Calculated properties

Compound, System, Functional, Remark, Result
V_N near the Al₂O₃/GaN(0001) interface, "depth 6.1 Å in GaN, interface 2 = N-polar (0001̄) GaN meeting Al₂O₃, 4 Ga nearest neighbours", HISS, one site in one model; a metastable level in HSE06; the same calculation in HSE06 missed its lab check, "E(+2/+1) − E_V, with E_V of GaN 1.10 eV"
an N vacancy near the interface of SiO2 on GaN(1-100), "6.2 Å into the GaN from interface 2, at a site bonded to 4 Ga", TASK, one site in one model; the same calculation in HSE06 missed its lab check, "E(+1/0) − E_V, with E_V of GaN 2.59 eV; E(0/-1) − E_V, with E_V of GaN 2.71 eV"
an N vacancy near the interface of Si3N4 on the polar faces of GaN, "3.9 Å into the GaN from interface 1, the Ga face, (0001), of GaN against Si3N4, at a site bonded to 4 Ga", DFT (r2SCAN), one site in one model; one charge is only metastable; the same calculation in HSE06 missed its lab check, "E(+3/+2) − E_V, with E_V of GaN -0.06 eV; E(+3/+1) − E_V, with E_V of GaN -0.08 eV; E(+2/+1) − E_V, with E_V of GaN -0.09 eV; E(0/-1) − E_V, with E_V of GaN 2.51 eV"
interstitial hydrogen close to the interface between pseudomorphic Al₀.₂₅Ga₀.₇₅N and GaN(0001), "5.2 Å into the Al0.25Ga0.75N from interface 2, the N face, (000-1), of GaN against Al0.25Ga0.75N, bonded to 1 Ga + 1 N at charge +1, bonded to 3 Ga at charge -1", HISS, one site in one model; the same calculation in HSE06 missed its lab check, "E(+1/-1) − E_V, with E_V of GaN 3.22 eV"